First-principles data

r2SCAN gives Li₄Sr₃Si₂N₆ (space group C2/m) (temperature: 300 K) an upper cut-off frequency enclosing 50% of the integrated spectral thermal conductivity κ(ω) for 100 nm grains of 92 cm⁻¹ and an upper cut-off frequency enclosing 90% of the integrated spectral thermal conductivity κ(ω) for 100 nm grains of 415 cm⁻¹.
r2SCAN+rVV10 gives Zn₂GeTe₄ (space group I4̄2m) (temperature: 600 K) an upper cut-off frequency enclosing 50% of the integrated spectral thermal conductivity κ(ω) for 100 nm grains of 34 cm⁻¹ and an upper cut-off frequency enclosing 90% of the integrated spectral thermal conductivity κ(ω) for 100 nm grains of 68 cm⁻¹.